Simulation summary

* CaF2 (Fm-3m), La on Ca's site next to interstitial F, charge 0: DFT (r2SCAN) (remark: such values missed their lab check, which had only other elements) F 1s XPS binding energy shift from the pristine host (initial-state approximation, one atom 1.2 Å away from the defect center) -1.04 eV, initial-state contribution to the F 1s XPS binding-energy shift from the pristine crystal, averaged over 4 atoms 2.1 Å from the defect centre 0.42 eV, initial-state contribution to the Ca 2p XPS binding-energy shift from the pristine crystal, averaged over 2 atoms 3.0 Å from the defect centre 0.18 eV, initial-state contribution to the F 1s XPS binding-energy shift from the pristine crystal, averaged over 4 atoms 3.3 Å from the defect centre 0.42 eV, initial-state contribution to the F 1s XPS binding-energy shift from the pristine crystal, averaged over 4 atoms 3.4 Å from the defect centre -0.09 eV
* adsorbate-free Mo (110) facet, surface Mo atom (bonded to 10 Mo, and to 2 C and Pt of the adsorbate; 0.1 Å above the adsorbate-free surface's top heavy atom) beside intact adsorbed Pt(MeCp)Me3, surface concentration Γ = 0.89 nm⁻²: r2SCAN+rVV10 (remark: partly dissociated, with a bond stretched by over 18%) length of the shortest molybdenum–molybdenum bond 2.69 angstrom, largest bonded Mo–Mo distance 3.32 angstrom, shortest surface–adsorbate Mo–C distance 2.30 angstrom, maximum Mo–C bond distance to the adsorbate 2.53 angstrom, surface–adsorbate Mo–Pt bond length 2.75 angstrom
* monoclinic gallium oxide, (Ca(Ga) + Vac(Ga)) complex, Ga sites with 4 O at avg. 1.84 Å and 6 O at avg. 2.00 Å, spin moment 2 μB for charge +2 and 1 μB for charge +1, metastable state at charges +2 and +1: DD-r2SCAN (remark: one charge is never the lowest (negative U); the same atoms are lower as another defect; may be a broken-symmetry spin state) ΔQ in the one-dimensional configuration coordinate diagram (+2/+1) 2.53 amu^½ Å, peak atomic displacement for the +2/+1 charge-state pair 0.23 angstrom
* Ce impurity replacing Hf at the 180° DW on (010) in the polar o-phase (Pca2_1) of Hf₀.₅Zr₀.₅O₂, same tetragonal pattern in both domains, no polar-layer offset, cation species alternating by plane along [001], defect charge 0, site (0, 0, 0) of the nonpolar parent cell, wall area per defect 53 Å², wall moving by the shift-inside path (O stays within its cation tetrahedron): HSE06 on r2SCAN+rVV10 geometries (remark: not checked against measurements) pristine-wall migration barrier for the same area of wall 0.145 eV